r2SCAN meta-GGA gives Ti5C4O (No. 166) a V/N of 10.1 Å^3/atom.
r²SCANh gives Ag2ZnSiSe4 (No. 82) a theoretical minimum direct band gap of 2.03 eV, a theoretical band gap with SOC of 1.98 eV, a mass density of 5.39 g/cc and an energy relative to the most stable decomposition products of 2 meV atom⁻¹.
the study of a defect (r²SCAN, against HSE06's band edges) gives N_i in Ag2AlBS4 (No. 82) an energy of formation of the defect with the Fermi energy at the gap centre, in the growth limit that favours it of 3.56 eV and an interstitial formation energy at mid-gap (elemental reference) of 1.82 eV.
r2SCAN meta-GGA predicts that the (100) face of Mn3GaC (No. 221) has an E_surf of 1.47 J/m^2.
r2SCAN meta-GGA gives Al7HfTa16O48 (No. 69) a mass density of 8.54 g/cc, an energy relative to the most stable decomposition products of 48 meV atom⁻¹ and a cohesive energy of the solid of 7.17 eV atom⁻¹.
DFT (PBEsol) predicts that the (01-15) face of LiNbO3-type ZnSnO3 (No. 161) (remark: may be polar) has an E_surf of 1.49 J/m^2.
DFT (PBEsol) gives Sc3SnB (No. 221) a magnetization M of 0.00 Bohr magnetons per atom.
r2SCAN meta-GGA predicts that Sr2Ti6O13 (C2/m) has a magnetization M of 0.00 Bohr magnetons per atom.